Pd3Au2In3 (space group P63/mcm); r2SCAN meta-GGA; mean density of states in a window of roughly ±0.4 eV centred on E$_F$ 0.410 states/eV per atom
NbSn$_3$S$_8$ (space group P3m1), substitutional antimony on the sulfur site (Sb$_{S}$) (site 3 of 8), 1-in-24 replacement; r2SCAN+SOC; mean density of states in a window of roughly ±0.4 eV centred on E$_F$ 0.283 states/eV per atom
MnIrCoGe (space group F-43m), Sn substituting for Ge, 25% Sn; DFT (PBEsol); mean density of states in a window of roughly ±0.4 eV centred on E$_F$ 0.392 states/eV per atom; DOS spin polarization near E$_F$ 48.04 %; total spin moment m$_s$ of the cell 20 μB; maximum local spin moment 3.401 μB
Sc$_5$Se$_4$ (space group I4/m), substitutional phosphorus on the selenium site (P$_{Se}$), 1-in-12 replacement; HSE06 hybrid DFT; mean density of states in a window of roughly ±0.4 eV centred on E$_F$ 0.625 states/eV per atom
BaSrGa$_2$Al$_2$ (space group P4mm), neutral gallium vacancy defect (Vac$_{Ga}$) (site 2 of 2), calculated in a cell of 24 atoms; HSE06 hybrid DFT; mean density of states in a window of roughly ±0.4 eV centred on E$_F$ 0.357 states/eV per atom
MnFeAl2 (space group Fm-3m), neutral Al vacancy, 32-atom cell; r2SCAN+rVV10; mean density of states in a window of roughly ±0.4 eV centred on E$_F$ 0.545 states/eV per atom; DOS spin polarization near E$_F$ -41.46 %; maximum local spin moment 3.489 μB
Ta$_2$Ni$_3$Al (space group P6$_3$/mmc); HSE06 hybrid DFT; mean density of states in a window of roughly ±0.4 eV centred on E$_F$ 0.782 states/eV per atom
Nb5PdSe8 (space group Pm), far pair; GFN1-xTB (tight binding); mean density of states in a window of roughly ±0.4 eV centred on E$_F$ 1.095 states/eV per atom
Mo$_3$Re$_2$S$_{10}$ (space group Cm), neutral molybdenum vacancy defect (Vac$_{Mo}$) (site 2 of 3), calculated in a cell of 30 atoms; rVV10 (remark: doubtful: the average over energy may be far from the value at the Fermi level itself, and can even change the other way); mean density of states in a window of roughly ±0.4 eV centred on E$_F$ 0.209 states/eV per atom
Mo2RhPt (space group P4/mmm), neutral B interstitial, 32-atom cell; HSE06 hybrid DFT; mean density of states in a window of roughly ±0.4 eV centred on E$_F$ 0.515 states/eV per atom
YPt$_2$Si (space group Pnma); DFT-LDA; mean density of states in a window of roughly ±0.4 eV centred on E$_F$ 0.376 states/eV per atom
GeSiC (space group I-4m2); r2SCAN+SOC; mean density of states in a window of roughly ±0.4 eV centred on E$_F$ 0.108 states/eV per atom
Pd$_8$In$_2$Bi (space group P4/mmm), neutral bismuth-on-palladium antisite defect (Bi$_{Pd}$) (site 1 of 3), calculated in a cell of 33 atoms; vdW-DF2; mean density of states in a window of roughly ±0.4 eV centred on E$_F$ 0.311 states/eV per atom
Ti$_2$InN MAX phase, substitutional arsenic on the indium site (As$_{In}$), 12.5% As doping; DFT-LDA; mean density of states in a window of roughly ±0.4 eV centred on E$_F$ 0.568 states/eV per atom
TaIrCu4 (space group F-43m), Zn substituting for Cu, 1 in 16; DFT (PBEsol); mean density of states in a window of roughly ±0.4 eV centred on E$_F$ 0.368 states/eV per atom
MgScCu$_2$Ga$_2$ (space group P-3m1), neutral magnesium vacancy defect (Vac$_{Mg}$), calculated in a cell of 36 atoms; r2SCAN meta-GGA; mean density of states in a window of roughly ±0.4 eV centred on E$_F$ 0.452 states/eV per atom
Ti$_2$AlSn (space group P4/mmm); r2SCAN meta-GGA; mean density of states in a window of roughly ±0.4 eV centred on E$_F$ 0.670 states/eV per atom
ScTi$_2$Ru$_3$ (space group P4/mmm), substitutional gold on the ruthenium site (Au$_{Ru}$) (next to 6 Ru and 8 Ti), 1-in-12 replacement; r2SCAN+rVV10 (remark: doubtful); mean density of states in a window of roughly ±0.4 eV centred on E$_F$ 0.304 states/eV per atom
WMo$_9$Ge$_6$ (space group C2), neutral tungsten-on-germanium antisite defect (W$_{Ge}$) (next to 9 Mo and 1 W), calculated in a cell of 32 atoms; r2SCAN+SOC; mean density of states in a window of roughly ±0.4 eV centred on E$_F$ 0.628 states/eV per atom
Fe$_5$Pt$_6$Ni (space group Cmmm), neutral iron vacancy defect (Vac$_{Fe}$) (site 1 of 3), calculated in a cell of 36 atoms; DFT (PBEsol); mean density of states in a window of roughly ±0.4 eV centred on E$_F$ 0.931 states/eV per atom; DOS spin polarization near E$_F$ -36.92 %; total spin moment m$_s$ of the cell 49.99 μB; maximum local spin moment 3.074 μB
YRh$_2$PdGa$_4$ (space group R-3m); r2SCAN meta-GGA; mean density of states in a window of roughly ±0.4 eV centred on E$_F$ 0.399 states/eV per atom
D019 MoCo3 (space group P63/mmc), Hf substituting for Mo, 1 in 6; MS-B86bl; mean density of states in a window of roughly ±0.4 eV centred on E$_F$ 0.682 states/eV per atom; DOS spin polarization near E$_F$ 4.14 %; total spin moment m$_s$ of the cell 8.109 μB; maximum local spin moment 0.611 μB
TaRu3 (space group C2/m), neutral Ru vacancy (site 3 of 3), 32-atom cell; DFT (PBEsol); mean density of states in a window of roughly ±0.4 eV centred on E$_F$ 1.065 states/eV per atom
CdSb$_2$ (space group I4$_1$22), substitutional tellurium on the antimony site (Te$_{Sb}$), 1-in-16 replacement; DFT (PBEsol); mean density of states in a window of roughly ±0.4 eV centred on E$_F$ 0.217 states/eV per atom